Simulation summary

compound & symmetry & theory & calculated Kane energy parameter of the lowest vertical band-to-band transition [eV] \\
\hline
K₂BeTe₂ & Ibam, #72 & r2SCAN+rVV10 & 0.18 \\